Crystal  Symmetry  Case  Theory  Remark  Result
Y2Ir3PtSi4  No. 21  -  DFT-LDA  -  density of states within about 0.4 eV of the Fermi level 0.470 states/eV per atom
InCoSb  F-43m  -  DFT (PBEsol)  -  density of states within about 0.4 eV of the Fermi level 0.712 states/eV per atom
Sc4BiSb2  I-42d  neutral Sb vacancy, 28-atom cell  SOGGA  -  density of states within about 0.4 eV of the Fermi level 1.092 states/eV per atom
ZrNi4Ag  F-43m  -  DFT (r2SCAN)  -  density of states within about 0.4 eV of the Fermi level 0.694 states/eV per atom
Fe3Co5  No. 99  -  DFT (PBEsol)  -  density of states within about 0.4 eV of the Fermi level 0.995 states/eV per atom; spin polarisation near the Fermi level -61.84 %; largest spin moment on one atom 2.712 μB
HfAs  No. 160  tantalum replacing hafnium (site 2 of 2), 1 of 14 replaced  SOGGA  -  density of states within about 0.4 eV of the Fermi level 0.365 states/eV per atom
NbS  P-3m1  O substituting for S, 1 in 18  GFN1-xTB (tight binding)  doubtful: it relaxed to a cell whose proportions differ from the given one's by over 8%  density of states within about 0.4 eV of the Fermi level 1.665 states/eV per atom
Sc2Se  No. 194  -  DFT-LDA  -  density of states within about 0.4 eV of the Fermi level 1.281 states/eV per atom
Ge5Si2C  No. 35  nitrogen replacing carbon, 1 of 4 replaced  r2SCAN+D3(BJ)-ATM  -  density of states within about 0.4 eV of the Fermi level 0.117 states/eV per atom
YAu2Si2  I4/mmm  Sn substituting for Si, 1 in 10  DFT-LDA  -  density of states within about 0.4 eV of the Fermi level 0.252 states/eV per atom
H-phase Ti2AlN  -  selenium replacing nitrogen, 1 of 8 replaced  BEEF-vdW  -  density of states within about 0.4 eV of the Fermi level 0.488 states/eV per atom
Zr4N3  No. 2  phosphorus replacing nitrogen (site 1 of 2), 1 of 12 replaced  r2SCAN+D3(BJ)-ATM  -  density of states within about 0.4 eV of the Fermi level 0.373 states/eV per atom
Ni9In2Sb  P4/mmm  neutral Ni vacancy (site 4 of 4), 48-atom cell  DFT (PBEsol)  -  density of states within about 0.4 eV of the Fermi level 1.077 states/eV per atom; spin polarisation near the Fermi level -7.85 %; net spin moment of the cell 2.092 μB; largest spin moment on one atom 0.137 μB
NbAgIn2  No. 123  magnesium replacing silver, 1 of 8 replaced  HISS  -  density of states within about 0.4 eV of the Fermi level 0.208 states/eV per atom
Sr3Zn2Al7  C2/m  -  DFT (PBEsol)  -  density of states within about 0.4 eV of the Fermi level 0.372 states/eV per atom
WPt3  P63/mmc  Ta substituting for W, 1 in 6  HISS  -  density of states within about 0.4 eV of the Fermi level 0.348 states/eV per atom
Ti4MoIr3  I4/mmm  -  DFT (r2SCAN)  -  density of states within about 0.4 eV of the Fermi level 0.577 states/eV per atom
NbMoSn2S8  No. 25  antimony replacing tin (site 2 of 2), 1 of 4 replaced  hybrid DFT (HSE06)  -  density of states within about 0.4 eV of the Fermi level 0.234 states/eV per atom
Pd5Au2Te  No. 12  -  hybrid DFT (HSE06)  -  density of states within about 0.4 eV of the Fermi level 0.429 states/eV per atom
Pd2AuAg2In2  C2/m  -  DFT (PBEsol)  -  density of states within about 0.4 eV of the Fermi level 0.322 states/eV per atom
Y4As3Sb  Cmmm  -  BLYP  -  density of states within about 0.4 eV of the Fermi level 0.125 states/eV per atom
Ba2Ag4InSn3  P-4m2  neutral Ag vacancy (site 2 of 3), 30-atom cell  DFT (r2SCAN)  -  density of states within about 0.4 eV of the Fermi level 0.520 states/eV per atom
Sc3CAs  No. 63  neutral vacant arsenic site, supercell size: 30 atoms  DFT (PBEsol)  -  density of states within about 0.4 eV of the Fermi level 0.839 states/eV per atom
Zr5Si3  No. 162  antimony replacing silicon, 1 of 18 replaced  DFT-LDA  -  density of states within about 0.4 eV of the Fermi level 0.551 states/eV per atom